First-principles data

Crystal & Space group & Case & Method & Remark & ΔE$_{sub}$ [eV] \\
\hline
Y2IrSi2 & C2/m & Mn substituting for Ir, 1 in 6 & r²SCAN+rVV10 & doubtful: a missing or small moment may come from starting with too little spin, or none & 1.93 \\
Mg$_{3}$Nb$_{6}$O$_{11}$ & P$\bar{3}$m1, No. 164 & Be$_{Mg}$ center (4-fold site), 1-in-9 replacement & DFT-HSE06 & doubtful: it includes the strain energy of another functional's geometry & 1.38 \\
SrTi$_{2}$Nb$_{2}$O$_{6}$ & Cmmm, No. 65 & N$_{O}$ center (3-fold site), 1-in-18 replacement & SevenNet-l3i5 (machine-learned potential) & - & 2.92 \\
CaGe$_{2}$O$_{5}$ & P$\bar{1}$, No. 2 & Mg$_{Ca}$ center, 1-in-4 replacement & SCAN+rVV10 & doubtful: it includes the strain energy of another functional's geometry & 1.63 \\